Within r2SCAN, the Si dangling bond with one Ge, one O and one Si neighbour near the interface of HfO$_{2}$/SiO$_{2}$ on (001)-oriented Si$_{0.5}$Ge$_{0.5}$ strained to Si (0.4 Å into the Si0.5Ge0.5 from interface 4, the lower (001) face of Si0.5Ge0.5 against SiO2, total charge 0, reaction: Si-H + HF → Si-F + H2) (remark: one path at one site in one model; only H's modes are counted; not checked against measurements) is found to have a ZPE(TS) − ZPE(initial state), H isotope of -0.140 eV, a ZPE correction to the forward barrier (D) of -0.099 eV, a zero-point correction to the reverse barrier with hydrogen of -0.019 eV, a zero-point vibrational energy correction to the reverse activation barrier, deuterium isotope of -0.013 eV, a ZPE correction to the reaction energy (H) of -0.122 eV and a ZPE(final state) − ZPE(initial state), D isotope of -0.086 eV.